Computed values

Bi(TeO₃)I in Pmn2₁ / DFT-HSE06 / formation energy -0.91 eV atom⁻¹
MgSn(CO3)2 in R-3 / DFT-HSE06 / formation energy -1.69 eV atom⁻¹
PdCO₃ in P2₁/m / HSE06+D3 / formation energy -0.91 eV atom⁻¹
Sc₂Ta₄Al₇ in R3̄m / DFT-r2SCAN / formation energy -0.41 eV atom⁻¹
Li₂BaSrSb₂ in P3̄m1 / DFT-r2SCAN / formation energy -1.14 eV atom⁻¹
LaO in P4/nmm / DFT-r2SCAN / formation energy -3.00 eV atom⁻¹
YPdIn2 in Cmcm / DFT-r2SCAN / formation energy -0.76 eV atom⁻¹
ZrW3Re4N12 in C2/m / DFT-PBEsol / formation energy -0.51 eV atom⁻¹
Cs₂AgCl₃ in Pnma / r2SCAN+rVV10 / formation energy -1.78 eV atom⁻¹
Cs₃Bi₂Ta₃O₁₂ in R3̄m / DFT-r2SCAN / formation energy -2.42 eV atom⁻¹
Dy5Al3O12 in Ia-3d / DFT-r2SCAN / formation energy -3.68 eV atom⁻¹
Cs₃Ti₈O₁₆ in C2/m / DFT-r2SCAN / formation energy -3.09 eV atom⁻¹
BiAs₃O₆ in P2₁2₁2₁ / r2SCAN+rVV10 / formation energy -1.30 eV atom⁻¹
Sc₄Fe₃Co in P4/nmm / DFT-r2SCAN / formation energy 0.00 eV atom⁻¹
Li₂Sc₃Zr₅N₉ in P2/m / DFT-r2SCAN / formation energy -1.84 eV atom⁻¹
EuIn₁₄SiTe₈Se₁₆ in P1 / r2SCAN+rVV10 / formation energy -0.61 eV atom⁻¹
LiTiSi in P6₃/mmc / DFT-r2SCAN / formation energy -0.40 eV atom⁻¹
CuCrO4 in P21/c / r2SCAN+rVV10 / formation energy -1.48 eV atom⁻¹
SiSe in Cmcm / HSE06+D3 / formation energy -0.33 eV atom⁻¹
AuPO₄ in P4/n / r2SCAN+D4 / formation energy -1.42 eV atom⁻¹
Ta₂O₅ in I4₁/amd / DFT-r2SCAN / formation energy -3.09 eV atom⁻¹ [experimental value: Ta2O5 (phase not stated): formation enthalpy = -486 kcal/mol (298 K)]
Fe₉Al in P4/mmm / DFT-r2SCAN / formation energy -0.05 eV atom⁻¹
CsCu3S4 in I-42m / r2SCAN+rVV10 / formation energy -0.41 eV atom⁻¹
CuAlSi₂P₄ in I4̄ / DFT-HSE06 / formation energy -0.40 eV atom⁻¹